First-principles data

Task: estimate the harmonic transition-state theory on r2SCAN+rVV10//rev-vdW-DF2 result for the reaction SiH3Cl* → SiH3* + Cl* on Co/Si-terminated CoSi(100) precovered with 3.2 Me-amd per nm² (1.56 nm² cell, Me-amd: N,N'-dimethylacetamidinate) (remark: the same calculation in rev-vdW-DF2 missed its lab check on clean surfaces' barriers; the layer has a lower arrangement that the search missed; the slab's lower magnetic state isn't used).
Answer: base-10 logarithm of the reaction probability per incident gas molecule at 300 °C, if not blocked by the layer -3.3

Task: estimate the r2SCAN+rVV10 on rescaled rev-vdW-DF2 geometries result for inward hopping of C at the Si termination of ZrSi2(021) (axes c < a < b, 1.6 C atoms/nm², from its most stable site up to 2.58 Å deep to that 2.58 to 5.16 Å deep) (remark: not checked against measurements; a host atom moved far off its site).
Answer: energy barrier for the entire pathway, neglecting zero-point vibrational energy 2.33 eV

Q: What does HSE06+rVV10 on r2SCAN+rVV10 geometries give for single Ga atom on suspended single-layer 1H-MoTe2 with one V_Te in the top face (remark: the same calculation in r2SCAN+rVV10 missed its lab check)?
A: The binding energy at the most stable site, relative to the free atom (positive = bound) is 3.91 eV, the ΔETS for atom permeation, referenced to the gas-phase atom is -0.22 eV, the energy at the most stable site relative to an adatom on the pristine sheet is -2.27 eV and the ΔETS for passing through the sheet (ref. adatom on pristine sheet) is 1.42 eV.

Task: estimate the LAK on r2SCAN geometries result for a Ga atom (bonded to 4 O; 2.52 Å from the defect) at interstitial H (charge +1; as a hydroxyl; nearest metals Ga at 2.5 Å, Ga at 2.6 Å, Ga at 2.8 Å, Ga at 2.9 Å and In at 3.1 Å) in a-In-Ga-O (cation ratio In:Ga = 1:2) (remark: such values missed their lab check; a learned potential made the glass; includes a lasting rearrangement of the glass).
Answer: quadrupole interaction constant C_Q of the ⁷¹Ga nucleus -15.8 MHz

Task: estimate the rev-vdW-DF2 result for CH3OH on F-precovered Rh(111) (11.9 F/nm²) (slab area 1.01 × 10⁻¹⁴ cm² per cell).
Answer: Bader charge on the adsorbate (net) 0.28 e, adsorption-induced work function shift Δφ -0.89 eV and harmonic ν_max of the adsorbate 3086 cm-1

Task: estimate the PBE0-D3(BJ) on r2SCAN+rVV10 geometries result for one H2 molecule in glassy La2Si2O7 (most stable location in one simulation box, center-to-nearest-atom distance in undisturbed glass: 2.59 Å, shortest contact: H···O 2.36 Å) (remark: not checked against measurements; a learned potential made the glass).
Answer: E_sol (vs. free gas, < 0 if bound) -0.10 eV

Q: What does r2SCAN with a full core hole give for an O atom (neighbours Ga at 1.80 Å (which has 5 O), Zn at 2.00 Å (5 O), In at 2.12 Å (5 O); 3.04 Å from the defect) at an O vacancy (charge +2; the missing O was bonded to 2 Ga and 1 Zn; nearest metals Ga at 1.9 Å, Zn at 2.1 Å, Ga at 2.6 Å, Ga at 3.2 Å and Zn at 3.3 Å) in amorphous oxide with a metal composition of In:Ga:Zn = 1:3:2 (broadening = 1 eV, energy calibrated to expt. ZnO peak) (remark: not checked against measurements; a learned potential made the glass)?
A: The O K-edge absorption cross section at the 1st of 2 peaks is 0.89 Mb and the X-ray absorption cross-section σ at the 2nd of 2 O K-edge peaks is 0.79 Mb.

Q: What does rev-vdW-DF2 give for AlClI3 adsorbed on η2-CuAl(001) terminated by Al and Cu (axes b < c < a)?
A: The Bader charge on the adsorbate (net) is -1.28 e, the Δφ on adsorption at 1.23 nm² per adsorbate is 0.49 eV and the harmonic ν_max of the adsorbate is 297 cm-1.

Task: estimate the RPBE//r2SCAN+rVV10 result for the removal of one surface atom as NbF5(g) on F adsorbed on clean Nb(110), coverage 6.5 nm⁻² (periodic surface cell, 0.92 nm² in area) (remark: not checked against measurements; an upper bound).
Answer: energy cost of removal at the easiest site found, with any ligands abstracted from the surface 5.23 eV

Task: estimate the RPBE result for carbon displaced off-center from the vanadium lattice site in vanadium disilicide [P6222] (remark: not checked against measurements; only metastable, as the same atoms are lower as a pair).
Answer: defect formation energy relative to the lowest-energy C site at the Si-rich limit where a native defect becomes spontaneous 0.67 eV

Q: What does r2SCAN on HSE06 geometries give for a substitutional Mo impurity at the Zn site in zinc(II) oxide (+3 charge state, S = 1/2, symmetry close to Cs)?
A: The summed spin population Σρ(Mo) is 0.78 electrons, the summed spin population Σρ(O) is 0.18 electrons and the summed spin population Σρ(Zn) is 0.04 electrons.

Q: What does LAK on r2SCAN geometries give for a Ga atom (bonded to 4 O at 1.83 to 1.89 Å) in a-In-Ga-O (cation ratio In:Ga = 1:5) (quenched sample no. 5, free of defects) (remark: such values missed their lab check; a learned potential made the glass; the sign means little, as η is near 1)?
A: The quadrupole interaction constant C_Q of the ⁷¹Ga nucleus is 9.1 MHz.